Calculated properties

[DFT-r2SCAN] corundum (Al2O3), aluminum-site hafnium, ground-state configuration in each charge state (remark: not checked against measurements): trace of the relaxation volume tensor for q = -1, E_F at the VBM = 16.9 Å³, relaxation volume in charge state -1 with the Fermi level at the conduction band minimum = 8.9 Å³, sensitivity of the defect formation energy to biaxial tensile strain in the (001) plane, charge state -1, electron chemical potential at the VBM = -613 meV/%, dE_f/dε (uniaxial stress ∥ [100], tensile ε > 0, q = -1, E_F = E_VBM) = -216 meV/%
[DFT-r2SCAN] 4H-SiC [P63mc], pair made of interstitial oxygen and interstitial nitrogen, ground-state configuration in each charge state (remark: not checked against measurements): trace of the relaxation volume tensor for q = -1, E_F at the VBM = 17.3 Å³, relaxation volume in charge state -1 with the Fermi level at the conduction band minimum = 16.9 Å³, sensitivity of the defect formation energy to biaxial tensile strain in the (001) plane, charge state -1, electron chemical potential at the VBM = -392 meV/%, lowest slope of formation energy vs. tensile strain among defect orientations, uniaxial stress along [100], charge -1, Fermi level at the valence band maximum = -194 meV/%, upper limit over orientations of the formation energy vs. tensile strain slope, uniaxial stress along [100], charge -1, Fermi energy at the valence band edge = -82 meV/%
[DFT-r2SCAN] AuAl2 [Fm-3m], V_Au–F complex, F adjacent to 2 Al (remark: rough, from a coarse k-mesh): V_rel = -0.3 Å³
[DFT-r2SCAN] wurtzite AlN [P63mc], interstitial Ru, in the lowest form on its migration path (remark: a rival form or path lies close; not checked against measurements): trace of the relaxation volume tensor for q = +2, E_F at the VBM = 11.8 Å³, relaxation volume in charge state +2 with the Fermi level at the conduction band minimum = 25.3 Å³
[DFT-r2SCAN] zincblende Si0.5Ge0.5 [F-43m], interstitial carbon, ordered phase of the alloy, lowest-energy point on the hopping path (remark: not checked against measurements): relaxation volume in charge state 0 = 9.7 Å³
[RPBE] C11b MoSi2, silicon-site phosphorus (remark: not checked against measurements): V_rel = -0.6 Å³, biaxial strain coefficient of the formation energy, (001) plane, tensile strain positive = -23 meV/%, strain coefficient of the formation energy for uniaxial stress along [100], tension positive = -9 meV/%
[DFT-HSE06] α-quartz GeO2 [P3121], Al on Ge's site, in its lowest form at each charge (remark: not checked against measurements): relaxation volume in charge state 0 = 4.2 Å³
[DFT-HSE06] hexagonal GaN, interstitial ruthenium, ground-state configuration in each charge state (remark: the spin is unsure; not checked against measurements): relaxation volume in charge state 0 = 21.0 Å³, biaxial strain coefficient of the formation energy, (001) plane, tensile strain positive, charge state q = 0 = -321 meV/%, rate of change of the formation energy with uniaxial-stress tensile strain along [100], q = 0, lowest value over orientations = -112 meV/%, strain derivative of the defect formation energy for uniaxial stress along [100] (tensile strain positive), charge state 0, maximum over defect orientations = -102 meV/%